| formula | space group | case | functional | remark | result |
|---|---|---|---|---|---|
| ordered Hf0.5Zr0.5O2 | Pban | neutral V_Hf center, 24-atom cell | HSE06@PBE | - | calculated widest band gap in the vicinity of the Fermi level 3.133 eV; calculated energy of the lowest unoccupied state relative to the highest occupied state 1.702 eV; M_tot per cell 4 μB; maximum local spin moment 0.415 μB |
| PTeAsSe2 | Cm | sheet, 2 layers | HSE06@PBE | - | calculated minimum direct energy gap 0.652 eV |
| Ga3Al3P2As4 | P3m1 | neutral Ga vacancy (site 2 of 3), 36-atom cell, from the pure elements | PBE | doubtful: it includes the strain energy of another functional's geometry | defect formation energy 2.79 eV |
| ε-Bi2O3(001) | - | 5.6 Å film | PBEsol | - | surface formation energy 0.83 J/m² |